Calculated properties

formula; symmetry; case; method; remark; volume [Å³/atom]
ordered Y₃Sc₀.₅Ga₀.₅N₄; C2/m, No. 12; +0.5% [001] uniaxial strain; PET-OMat-S+D3(BJ) (machine-learned potential); -; 13.5
NiCo₃Si₈; Pmmm, No. 47; -; DFT-PBE; -; 12.9
Pb2TiZrO6; I4mm; -; DFT-PBEsol; -; 13.3
ordered Sn₀.₅Si₀.₅O₂; C222₁, No. 20; -; DFT-PBEsol; doubtful; 15.9